Computed values

La-doped t-HfO2 (P42/nmc, 12.5% cation substitution, 3.12% of O sites vacant for charge compensation, dopants filling successive cation planes normal to the polar-phase c axis), supercell of Hf28La4O62, σ_ij = 0 for all components | PBEsol (remark: the same calculation in r2SCAN+rVV10 missed its lab check; the tetragonal cell is distorted, and is tetragonal only on average; the cell is held, and may deform if free) | mean static permittivity (at fixed strain) 31.8 | lowest principal static permittivity (at fixed strain) 27.7 | middle principal static permittivity (at fixed strain) 30.2 | highest principal static permittivity (at fixed strain) 37.6
6L WSe2 stack with AbA BcB AbA CaC AbA BcB stacking, stacking notation starts at the bottom, capitals mark anions | LDA (remark: not checked against measurements) | lattice constant (fixed at the lone layer's) 3.252 Å | electrostatic potential step (vacuum above minus below) -68.3 mV | out-of-plane 2D polarization (positive upward) -0.605 pC/m